Simulation summary

wolframite-type MgWO4 (P2/c) | PBEsol | conduction-band effective mass 2.27 m0